Calculated properties

| formula | case | theory | TS bond length of the new P-Ga bond [Å] | TS bond length of the new H-P bond [Å] | TS bond length of the scissile P-H bond [Å] | lower limit of the transition-state imaginary vibrational frequency [1/cm] |
|---|---|---|---|---|---|---|
| GaP(110) (clean surface) | reaction PH2C(CH3)3(g) → PHC(CH3)3* + H* (dissociative adsorption; PHC(CH3)3 goes to the Ga atom and H to the P atom) at two bonded surface atoms (bare Ga and bare P), 1.25 nm² cell | r2SCAN+rVV10 | 2.37 | 1.65 | 1.83 | 799 |